When Ga1 La2 Si2 (C2/m) is calculated with r2SCAN, the Si–Si nearest-neighbor distance is 2.34 Å, the shortest Ga–Si distance is 2.42 Å and the shortest La–Si distance is 3.13 Å.
We ran r2SCAN+rVV10 on Cs2 La2 S6 U1 (C2/m) and found that its shortest U–S distance is 2.72 Å, its shortest La–S distance is 2.88 Å and its shortest Cs–S distance is 3.52 Å.
We ran r2SCAN+rVV10 on K2Ag2GeSe4 (Fddd) and found that its shortest Ge–Se distance is 2.38 Å, its shortest Ag–Se distance is 2.51 Å and its shortest K–Se distance is 3.33 Å.
When Ge2 La1 Rh1 Zn1 (I$\bar{4}$m2) is calculated with r2SCAN, the shortest Rh–Ge distance is 2.52 Å, the shortest Zn–Ge distance is 2.52 Å and the shortest La–Ge distance is 3.25 Å.
We ran r2SCAN on Mg3 Y1 Zn8 (P3m1) and found that its Zn–Zn nearest-neighbor distance is 2.55 Å, its shortest Mg–Zn distance is 2.99 Å and its shortest Y–Zn distance is 3.05 Å.
We ran r2SCAN on La2ScAl3 (R-3m) and found that its shortest Sc–Al distance is 2.93 Å and its shortest La–Al distance is 3.43 Å.
We ran r2SCAN+rVV10 on SbOBr (C2/m) and found that its shortest Sb–O distance is 2.02 Å and its shortest Sb–Br distance is 2.92 Å.
When TiPd4Au3 (I4/mmm) is calculated with r2SCAN, the shortest Pd–Au distance is 2.73 Å and the shortest Ti–Pd distance is 2.73 Å.
We ran r2SCAN on Ga1 Ge3 La2 Pd4 (P$\bar{4}$m2) and found that its shortest Pd–Ge distance is 2.49 Å, its shortest Pd–Ga distance is 2.54 Å and its shortest La–Pd distance is 3.33 Å.
We ran r2SCAN on La1 N3 Pr2 (Immm) and found that its shortest Pr–N distance is 2.61 Å and its shortest La–N distance is 2.62 Å.
When Mg3 Pd2 Sr1 (P6/mmm) is calculated with r2SCAN, the shortest Mg–Pd distance is 2.73 Å and the shortest Sr–Pd distance is 3.47 Å.
When Fe4 Se1 Te3 (Imm2) is calculated with r2SCAN+rVV10, the shortest Fe–Se distance is 2.43 Å and the shortest Fe–Te distance is 2.61 Å.
We ran r2SCAN on Au3 Ge4 (C2/m) and found that its shortest Au–Ge distance is 2.56 Å.
When B3 Cr1 Mn1 (Cmcm) is calculated with r2SCAN, the B–B nearest-neighbor distance is 1.70 Å, the shortest Mn–B distance is 2.14 Å and the shortest Cr–B distance is 2.29 Å.
We ran r2SCAN on Ca1 Cs1 F6 Sc1 (Imma) and found that its shortest Sc–F distance is 2.00 Å, its shortest Ca–F distance is 2.22 Å and its shortest Cs–F distance is 3.06 Å.
We ran r2SCAN on Sm2Ni2In (Cmmm) and found that its Ni–Ni nearest-neighbor distance is 2.41 Å, its shortest Sm–Ni distance is 2.87 Å and its shortest Ni–In distance is 2.89 Å.
We ran r2SCAN+rVV10 on K3 Pu2 Sb1 Te6 (C2/m) and found that its shortest Sb–Te distance is 3.09 Å, its shortest Pu–Te distance is 3.15 Å and its shortest K–Te distance is 3.49 Å.
We ran r2SCAN+U+rVV10 on Br16 Ge3 Mn5 (Cm) and found that its shortest Mn–Br distance is 2.66 Å and its shortest Ge–Br distance is 2.76 Å.
When Cl2 Cs2 Eu1 I2 (I4/mmm) is calculated with r2SCAN+rVV10, the shortest Eu–Cl distance is 2.79 Å, the shortest Eu–I distance is 3.21 Å and the shortest Cs–Cl distance is 3.75 Å.
We ran r2SCAN on Be12 Mo1 (I4/mmm) and found that its Be–Be nearest-neighbor distance is 2.10 Å and its shortest Mo–Be distance is 2.53 Å.
We ran r2SCAN+rVV10 on Mo1 S3 Se1 W1 (P$\bar{6}$m2) and found that its shortest Mo–S distance is 2.41 Å, its shortest W–S distance is 2.41 Å and its shortest Mo–Se distance is 2.51 Å.
When Ga2 In3 Ni1 Y3 (P$\bar{6}$2m) is calculated with r2SCAN, the shortest In–Ga distance is 2.78 Å, the shortest Ni–In distance is 2.78 Å and the shortest Y–Ni distance is 2.92 Å.
When Au6 Co3 La14 (P3m1) is calculated with r2SCAN, the shortest La–Co distance is 2.32 Å and the shortest La–Au distance is 2.98 Å.
We ran r2SCAN+rVV10 on K3 Np1 Sn2 Te6 (C2/m) and found that its shortest Np–Te distance is 3.05 Å, its shortest Sn–Te distance is 3.13 Å and its shortest K–Te distance is 3.49 Å.
When Ni1 Rh8 (I4/mmm) is calculated with r2SCAN, the Rh–Rh nearest-neighbor distance is 2.65 Å and the shortest Ni–Rh distance is 2.66 Å.
When Co1 Ni1 Rh1 (P2$_1$/m) is calculated with r2SCAN, the Co–Co nearest-neighbor distance is 2.45 Å, the shortest Co–Ni distance is 2.50 Å and the shortest Co–Rh distance is 2.52 Å.
We ran r2SCAN on Ba1 S3 Ta1 (Pnma) and found that its shortest Ta–S distance is 2.44 Å and its shortest Ba–S distance is 3.25 Å.
We ran r2SCAN on EuMgCd (P-62m) and found that its shortest Mg–Cd distance is 3.03 Å and its shortest Eu–Cd distance is 3.28 Å.
When Cs1 I8 V2 (P$\bar{1}$) is calculated with r2SCAN+U+rVV10, the shortest V–I distance is 2.55 Å and the shortest Cs–I distance is 4.06 Å.
When C$_{20}$H$_{18}$N$_4$NiO$_6$ (P$\bar{1}$) is calculated with r2SCAN+rVV10, the shortest N–Ni distance is 2.04 Å.
When Hg4 Mg1 S5 (I$\bar{4}$m2) is calculated with r2SCAN+rVV10, the shortest Mg–S distance is 2.45 Å and the shortest Hg–S distance is 2.55 Å.
When C$_8$H$_{12}$CdN$_6$S$_4$ (P2$_1$/c) is calculated with r2SCAN+rVV10, the shortest N–H distance is 1.03 Å, the shortest C–H distance is 1.09 Å, the shortest C–N distance is 1.17 Å, the shortest C–S distance is 1.63 Å and the shortest Cd–N distance is 2.29 Å.